DFT results

Crystal  Space group  System  Theory  Remark  Result
Pt(111) whose terrace holds 5.6 Cl atoms per nm²  -  etch step *PtCl3 + *Cl → PtCl4(g) (the Pt is an adatom, and takes Cl from the terrace), in-plane supercell area: 1.07 nm2  r2SCAN+rVV10  its electronic state is in doubt  Pt-Cl distance at the transition state (a bond that the reaction forms) 2.59 Å; Pt-Cl distance at the transition state (a bond that the reaction breaks) 2.82 Å; lower bound on the transition state's imaginary frequency 78 cm-1
first reaction intermediate formed when the H2PO4⁻ ion cleaves the Zr-O bond of Zr(OH)3-OZr(OH)3 (a model cluster for ZrO2) in aqueous solution  -  3 further explicit waters, etchant at 1 mol/L, a path on which the metal first binds the new group; at this point: with the bond whole and a new group other than water on the metal  B3LYP-D4/C-PCM  -  Zr-O distance (bond to the leaving group) 2.001 Å
a-SiO2 with 4.1 surface OH sites per nm²  -  band of the bend of CH bonded to two C and Hf (mixed with the C-C stretch of CH bonded to two C and Hf; the highest in wavenumber of 6 such; 2 modes per cell) at the reacting site after the step O-H* + O-Hf(C5H5)(NMe2)2* → (O)2Hf(C5H5)(NMe2)* + HNMe2 (earlier: HfCp(NMe2)3 binds at O-H and loses NMe2 as HNMe2), slab model with a cell area of 1.5 nm²  DFT (PBEsol)  not checked against measurements; one small patch, and a learned potential made the glass; the product may have lower forms  infrared intensity (per cell, field normal to the surface) 1.0 km/mol
Cu(100) surface carrying 11.8 adsorbed nitrogen atoms per nm², with no termination before adsorption  -  removal of one surface atom as Cu(g), in-plane supercell area: 1.01 nm2  r2SCAN+rVV10  not checked against measurements; an upper bound; the slab may be too thin  removal energy (at the easiest site found, with any ligands taken from the surface) 4.47 eV
baddeleyite-type HfO2  -  Cu interstitial complexed with Mg incorporated on the Hf sublattice (Cu(i)–Mg(Hf)), most stable configuration of each charge state  hybrid DFT (HSE06)  not checked against measurements  relaxation volume (charge 0) 4.2 Å³
zinc-blende InP  F-43m  Ga incorporated on the P sublattice (GaP), spin-polarized, total moment 0 μB at charge state +4 and 1 μB at charge state +3, not the lowest-energy structure but a metastable one at charge state +3  HISS  it has rearranged away from the named sites; one charge is never the lowest (negative U)  mass-weighted displacement ΔQ between the charge states (+4/+3) 4.97 amu^½ Å; largest displacement of an atom between the charge states (+4/+3) 0.38 Å
gas-phase dissociative ionization e⁻ + SnMe(NMe2)3 → Sn(NMe2)3 + CH3⁺ + 2 e⁻  -  -  B2GP-PLYP-D3(BJ)//ωB97X-D3(BJ)  not checked against measurements  thermochemical threshold energy at 0 K 12.36 eV
single Ru atom on free-standing monolayer 1H-MoSe2 with one Se of the top layer substituted by O  -  -  HSE06+rVV10 on r2SCAN+rVV10 geometries  the same calculation in r2SCAN+rVV10 missed its lab check  binding energy (at its deepest site, against the free atom, positive if bound) 2.52 eV; energy relative to the free atom (at the transition state for passing through) -0.88 eV; energy relative to an adatom on the pristine sheet (at its deepest site) -0.34 eV; energy relative to an adatom on the pristine sheet (at the transition state for passing through) 1.30 eV